{"formula": "cubic NaSrPbNbO6", "sg": "F-43m", "xc": "PBEsol", "me* [mₑ]": 0.30}
{"formula": "monoclinic Ga3Al5PAs7", "sg": "Pm", "case": "+1.6% uniaxial strain along [001]", "xc": "PBEsol", "me* [mₑ]": 0.12}
{"formula": "rhombohedral Cd3HgZn4S8", "sg": "R3m", "xc": "PBEsol", "me* [mₑ]": 0.12}
{"formula": "monoclinic C28H16N2", "sg": "C2/c", "case": "+3.6% shear strain between [010] and [001]", "xc": "r2SCAN+D3(BJ)-ATM", "remark": "doubtful", "me* [mₑ]": 4.46}
{"formula": "C18H12F4", "sg": "P-1", "case": "+2% uniaxial strain along [010]", "xc": "rVV10", "remark": "doubtful", "me* [mₑ]": 1.44}
{"formula": "cubic Sr2ZrSnO6", "sg": "Fm-3m", "xc": "r2SCAN+rVV10", "me* [mₑ]": 0.38}
{"formula": "MgSn3O4", "sg": "I4mm", "case": "+1.2% shear strain between [110] and [001]", "xc": "r2SCAN+D3(BJ)", "me* [mₑ]": 0.46}
{"formula": "rhombohedral Zn7S5SeTe", "sg": "R3m", "xc": "r²SCAN", "me* [mₑ]": 0.18}
{"formula": "rhombohedral In2PbZrO6", "sg": "R3", "xc": "r²SCAN", "me* [mₑ]": 0.92}
{"formula": "Sc2AlNbO7", "sg": "C2/m", "case": "C2/m order with 100% unlike pairs", "xc": "PBEsol", "me* [mₑ]": 1.91}
{"formula": "trigonal LaPtSbO6", "sg": "P312", "xc": "PBEsol", "remark": "doubtful", "me* [mₑ]": 1.51}
{"formula": "monoclinic indium sesquioxide", "sg": "C2/m", "case": "at 10 GPa", "experiment": "In2O3 (cubic, Ia-3) at ambient pressure: electron mass 0.3 m_e", "xc": "r²SCAN", "me* [mₑ]": 0.18}